Simulation summary

Crystal & Space group & System & Method & Remark & Result \\
\hline
YZrTiNi9 & #160 & (0001) plane strained biaxially by +2% & LDA & - & density of states within about 0.4 eV of the Fermi energy 1.125 states/eV per atom \\
Ni3Ti-type TiPt3 & - & strained +3.38% in shear between [0001] and [11-20] & optPBE-vdW & - & density of states within about 0.4 eV of the Fermi energy 0.603 states/eV per atom \\
C10H6Br2AgI4N2 & #2 & - & LDA & doubtful: the average over energy may be far from the value at the Fermi level itself, and can even change the other way & density of states within about 0.4 eV of the Fermi energy 0.114 states/eV per atom \\
Ni6HfGe4 & #187 & - & vdW-DF2 & - & density of states within about 0.4 eV of the Fermi energy 0.562 states/eV per atom \\
TaIrSi & #62 & - & rev-vdW-DF2 & - & density of states within about 0.4 eV of the Fermi energy 0.309 states/eV per atom \\
CrZn3 & #139 & magnetic moments reversed on every other (100) plane & PBEsol & - & density of states within about 0.4 eV of the Fermi energy 0.738 states/eV per atom; largest local spin magnetic moment μ_spin 2.728 μ_B; E − E(FM start) 150.8 meV per Cr atom \\
Cs3KO8 & #5 & - & PBEsol & - & density of states within about 0.4 eV of the Fermi energy 1.253 states/eV per atom \\
Sb3AsBi12 & #160 & - & r²SCAN & doubtful & density of states within about 0.4 eV of the Fermi energy 0.163 states/eV per atom \\
CrPt5P & #123 & magnetic moments reversed on every other (100) plane & LDA & - & density of states within about 0.4 eV of the Fermi energy 0.871 states/eV per atom; largest local spin magnetic moment μ_spin 2.759 μ_B \\
ZrTa5B6 & #12 & (001) plane strained biaxially by +1% & r²SCAN & - & density of states within about 0.4 eV of the Fermi energy 0.191 states/eV per atom; E_strain 3.813 meV atom⁻¹; average in-plane normal stress (+ tensile, − compressive) 4.858 GPa \\
PtPdNiSi3 & #6 & - & r²SCAN & - & density of states within about 0.4 eV of the Fermi energy 0.253 states/eV per atom \\
Sc2HfZr2Co2 & #1 & -2% axial strain in the [100] direction & r²SCAN & - & density of states within about 0.4 eV of the Fermi energy 1.070 states/eV per atom; E_strain 2.277 meV atom⁻¹; axial stress under uniaxial loading (tensile positive) -1.953 GPa \\